Crystal; System; Method; Remark; Result
Si; B migration by the interstitial mechanism, diamond-cubic, charge -1; r2SCAN; -; migration energy Em for 3D transport 0.56 eV
zincblende gallium phosphide; vacancy-mediated Si diffusion on the Ga sublattice, q=-2; CCSD(T) embedded in RPA+; this method missed its lab check; migration energy Em for 3D transport 2.58 eV
4H-silicon carbide; diffusion of interstitial Ni, q=0; CCSD(T) embedded in RPA+; "The region's orbitals weren't clearly set apart from the rest in both structures, so the two regions may not be alike; this method missed its lab check"; migration energy within the (0 0 1) plane 2.10 eV
polar orthorhombic hafnium oxide; O vacancy diffusion, q=+2; HSE06; not checked against measurements; E_mig for a single NN jump of 2.52 Å 0.51 eV
β-gallium oxide; vacancy-mediated Y diffusion on the Ga sublattice, q=-3; RPA+ on HSE06's orbitals; "r2SCAN's barrier changed by +0.34 eV from the smaller supercell to the larger, so it may not be converged in the cell's size; In r2SCAN a form with the empty site further from the guest, or the host further rearranged, lies up to 0.2 eV below the lowest compact form; r2SCAN's value in the smaller cell, where this and the later corrections are taken, differs from the larger cell's by 0.34 eV; this method missed its lab check"; activation energy for migration along [0 1 0] 1.85 eV
θ-alumina; diffusion of interstitial He, q=0; r2SCAN; -; "migration barrier Em in the [0 1 0] direction 0.86 eV; upper bound on the migration barrier in the (2 0 -1) plane 2.00 eV; activation barrier for 3D migration (upper bound) 2.36 eV"